Simulation summary

1. AcMo(PO₄)₂ in P-3: r²SCAN+U absolute difference between majority- and minority-spin VBM energies 1.60 eV, onset of opposite-spin states above the bottom of the conduction band 0.32 eV
2. BaLuCo₄O₇ in Pna2₁: r²SCAN+U absolute difference between majority- and minority-spin VBM energies 0.07 eV, onset of opposite-spin states above the bottom of the conduction band 1.78 eV
3. NbVO₄ in P2₁/c: r²SCAN+U absolute difference between majority- and minority-spin VBM energies 2.06 eV, onset of opposite-spin states above the bottom of the conduction band 0.50 eV
4. Eu₅(BO₃)₃F in Pnma: r²SCAN absolute difference between majority- and minority-spin VBM energies 4.47 eV, onset of opposite-spin states above the bottom of the conduction band 0.31 eV
5. C₂H₆KO₁₀P₂V₂ in P-1: r²SCAN+U+rVV10 absolute difference between majority- and minority-spin VBM energies 1.58 eV, onset of opposite-spin states above the bottom of the conduction band 0.10 eV
6. EuTiO₃Cl in C2/m: r²SCAN absolute difference between majority- and minority-spin VBM energies 0.50 eV, onset of opposite-spin states above the bottom of the conduction band 2.90 eV
7. NaCeBr₄ in C2/m: r²SCAN+rVV10 absolute difference between majority- and minority-spin VBM energies 1.81 eV, onset of opposite-spin states above the bottom of the conduction band 0.79 eV
8. CaCoTeO₆ in Cc: r²SCAN+U absolute difference between majority- and minority-spin VBM energies 0.14 eV, onset of opposite-spin states above the bottom of the conduction band 0.34 eV
9. In₃PuS₆ in P2₁/m: r²SCAN absolute difference between majority- and minority-spin VBM energies 0.88 eV, onset of opposite-spin states above the bottom of the conduction band 0.17 eV
10. C₂₄H₂₂Mn₃N₂₈ in C2: r²SCAN+rVV10 absolute difference between majority- and minority-spin VBM energies 0.41 eV, onset of opposite-spin states above the bottom of the conduction band 0.04 eV
11. SrAgCrSe₃ in P2₁/m: r²SCAN absolute difference between majority- and minority-spin VBM energies 0.05 eV, onset of opposite-spin states above the bottom of the conduction band 0.57 eV
12. Ce₃CuGeS₇ in P6₃: r²SCAN absolute difference between majority- and minority-spin VBM energies 1.02 eV, onset of opposite-spin states above the bottom of the conduction band 0.30 eV
13. CsEuVS₄ in P2₁/m: r²SCAN+rVV10 absolute difference between majority- and minority-spin VBM energies 1.50 eV, onset of opposite-spin states above the bottom of the conduction band 0.29 eV
14. KAgPuCl6 in P-31c: r²SCAN+U absolute difference between majority- and minority-spin VBM energies 0.09 eV, onset of opposite-spin states above the bottom of the conduction band 1.11 eV
15. ordered K₀.₅NaLi₀.₅FeTiSi₄O₁₂ in Cc: r²SCAN+U absolute difference between majority- and minority-spin VBM energies 1.29 eV, onset of opposite-spin states above the bottom of the conduction band 0.02 eV
16. USeBr in P-1: r²SCAN+rVV10 absolute difference between majority- and minority-spin VBM energies 2.00 eV, onset of opposite-spin states above the bottom of the conduction band 0.50 eV